{"formula": "MgAg2SiSe4", "sg": "I-4", "xc": "HISS", "calculated min. direct gap [eV]": 2.797, "directional harmonic mean hole mass ⟨1/mh*⟩⁻¹ [m0]": 0.926, "Hill shear modulus [GPa]": 16.69, "polycrystalline Young's modulus (Hill) [GPa]": 45.31, "single-crystal elastic constant C11 [GPa]": 68.81, "single-crystal elastic constant C12 [GPa]": 44.46}
{"formula": "Cs2PdPt2Se4", "sg": "Fmmm", "xc": "DFT-r2SCAN", "remark": "doubtful", "relative permittivity εr (electronic contribution, averaged over directions)": 6.425, "n_avg (long-wavelength limit, mean over directions)": 2.535}
{"formula": "TiCu5", "sg": "F-43m", "xc": "EAM (force field)", "bulk modulus [GPa]": 107}
{"formula": "LaAg3Si2", "sg": "Cmmm", "xc": "DFT-PBEsol", "intrinsic resistivity at 300 K [μΩ·cm]": 25.0}
{"formula": "IrSF", "sg": "P3m1", "xc": "r2SCAN+D3(BJ)", "lowest optical-branch frequency at the BZ center (negative for an imaginary mode) [cm⁻¹]": 246.8}
{"formula": "YNbS4", "sg": "P2/c", "xc": "DFT-r2SCAN", "lowest optical-branch frequency at the BZ center (negative for an imaginary mode) [cm⁻¹]": 86.37}
{"formula": "MgCd3S2Se2", "sg": "R3m", "case": "at 1.5 GPa", "xc": "DFT-r2SCAN", "relative volume change [%]": -2.541}
{"formula": "SrOBr", "sg": "C2/m", "xc": "HSE06+D3", "average volume per atom [Å³ per atom]": 25.2}
{"formula": "BaSrPt2Ga2Sn4", "sg": "Amm2", "xc": "PET-OMat-S (machine-learned potential)", "polycrystalline shear wave velocity [km s⁻¹]": 1.767, "θD from the mean sound velocity [K]": 200.2}
{"formula": "CsMg4Bi3", "sg": "P4/mmm", "xc": "PET-MAD-S 1.6 (machine-learned potential)", "remark": "without LO-TO splitting", "highest phonon wavenumber at q = 0 (without LO–TO splitting) [cm⁻¹]": 253}
{"formula": "Y2AsN", "sg": "P4/mmm", "xc": "DFT-HSE06", "remark": "without LO-TO splitting", "highest phonon wavenumber at q = 0 (without LO–TO splitting) [cm⁻¹]": 288}
{"formula": "SrSb2SnO6", "sg": "R3", "case": "under uniaxial strain of +4.5% in the [0001] direction", "xc": "PET-OMAD-S+D3(BJ) (machine-learned potential)", "remark": "doubtful: it relaxed to a cell whose proportions differ from the given one's by over 8%", "E_strained − E_unstrained [meV atom⁻¹]": 3.674, "uniaxial stress (tension positive) [GPa]": 0.711}